Simulation summary

r²SCAN predicts that a neutral calcium vacancy (VCa) in CaSc<sub>2</sub>Pd<sub>2</sub> intermetallic [P4/mbm, no. 127] (30-atom cell) has a mean outward shift of the defect site's first shell of neighbours of -0.052 Å and a largest shift of a host atom of 0.280 Å.
SG4 gives the (110) CdSbO<sub>2</sub>Cl surface [P2<sub>1</sub>/m, no. 11] (9.9 Å film) an ionization energy of 6.19 eV.
GGA-PBEsol gives LiSb<sub>3</sub>O<sub>4</sub>Cl<sub>2</sub> [Amm2, no. 38] a calculated widest gap near the Fermi level of 1.968 eV and a calculated gap between filled and empty levels of 1.968 eV.
PBEsol+DMFT predicts that the (010) surface of CrIr<sub>5</sub> intermetallic [Cmmm, no. 65] (11.4 Å film) has a largest lasting moment of a d shell in the paramagnet of 0.716 μB, a largest instantaneous moment of a d shell of 2.121 μB and a mass enhancement of the quasiparticles of 1.243.